amorphous HfSiO4, reaction Hf-O + H2 → Hf-H + H-O of one molecule with one Hf-O bond, at one 1.94 Å bond picked for a low transition state and for a low product, with the attacked Hf bonded to 7 O, and the leaving O to 2 Hf at an angle of 122° to the bond, at the transition state by r2SCAN+rVV10 (remark: a learned potential made the glass; other bonds change too; the attacked bond doesn't fully break) → net charge on the attacked Hf by Bader partitioning 2.60 e, Bader charge on the leaving O atom -1.23 e, Bader charge of the molecule's attacking hydrogen -0.42 e, transferred-H Bader charge 0.44 e
SiH3OC(CH3)(CHC(CH3)(O))* → SiH2OC(CH3)(CHC(CH3)(O))* + H* on Rh(211) by RPBE//rev-vdW-DF2 (remark: it probably has a faster way to split; the saddle is mainly another motion than the bond's breaking) → ETS relative to the gas-phase reactant -0.48 eV
non-crystalline InGaZnO4, Zn atom (neighbours O at 1.88, 1.98 and 2.06 Å; H at 1.71 Å; nearest metal Ga at 2.81 Å; 1.71 Å from the defect) at an O vacancy holding one H (charge +1; as H on metal; the missing O was bonded to 1 Ga and 2 Zn; nearest metals Zn at 1.9 Å, Zn at 2.1 Å, Ga at 2.1 Å, Zn at 2.8 Å and In at 3.3 Å) by HSE06 on r2SCAN geometries (remark: such values missed their lab check; a learned potential made the glass; includes a lasting rearrangement of the glass; the sign means little, as η is near 1) → electric quadrupole interaction constant C_Q(⁶⁷Zn) -21.0 MHz, ηQ 0.97
β-gallium oxide [C2/m], oxygen divacancy, O sites with 3 Ga ligands, mean bond length 1.91 Å, and 4 Ga ligands, mean bond length 2.01 Å, net spin moment 1 μB when the charge is +3 and 0 μB when it is +2, metastable geometry at charge +2 by DD-r2SCAN (remark: one charge is never the lowest (negative U); the pair isn't bound at some charges; the host also self-traps holes; such values missed their lab check) → emission FWHM at 0 K for hole capture in charge state +2 0.47 eV
F–H bond cleavage in adsorbed HF on Mo(321), leaving F* and H* by harmonic transition-state theory on r2SCAN+rVV10//rev-vdW-DF2 (remark: the same calculation in rev-vdW-DF2 missed its lab check on barriers) → lg(k_fwd/s⁻¹) at 200 °C 12.7, lg(k_fwd/s⁻¹) at 300 °C 12.7, lg(k_fwd/s⁻¹) at 400 °C 12.7, log10 of the reverse rate coefficient in s⁻¹ per surface site at 300 °C, for unit coverages of the reacting species -7.6, log10 of the reactive uptake coefficient per gas-surface collision at T = 300 °C 0.0
Al-terminated θ-CuAl2(110) / 4 atomic planes of Mo2N (fcc metal with ordered N in half of its octahedral holes)(001) / Al-terminated θ-CuAl2(110) junction, stack listed bottom to top, 5:6:5 surface unit cells, maximum strain 3.2%, twist between close-packed rows of successive crystals 16° then 16° by PBEsol + Landauer transport (remark: the same calculation in r2SCAN missed its lab check on sharp joins of pure metals; an idealized interface; may not be converged; a lower structure may exist) → Sharvin-corrected specific resistance 3.30 fΩ m², average reflection probability R 75.3 %, Landauer conductance per unit area 0.2284 ×10¹⁵ S/m²
the aqueous oxidation of the Ge-Ge bond of Ge(SiH3)2(OH)-GeH3 (a cluster model of SiGe) by peracetic acid, 3 further explicit waters, etchant at 1 mol/L, one-step oxidation by LC-ωPBE-D3(BJ)/SMD//B3LYP-D4 (remark: this method missed its lab check; B3LYP-D4 and ωB97M-V disagree, so the saddle may be misplaced; ωB97M-V's barriers for Ge and SiGe are far above those from measured etch rates) → overall free-energy barrier ΔG‡ (25 °C, largest climb from the reactants or any earlier minimum) 158.4 kJ/mol, log10(k_Eyring/s⁻¹) per bond at 25 °C with 1 mol/L etchant -14.9
Ru(0001), with a quarter layer of O in hcp hollows (2×2), O atom (in CO; bonded to C) of the adsorbed product of the step Ru(dmbd)(CO)3 → Ru(dmbd)(CO)2* + CO* (dmbd = 2,3-dimethylbutadiene), coverage 0.99 per nm² by RPBE ΔSCF on r2SCAN+rVV10 geometries (remark: its lab check passed, but had no case like this; the product may have lower forms) → O 1s core-level binding energy (CLBE, Fermi-level reference, aligned to one measured peak) 531.89 eV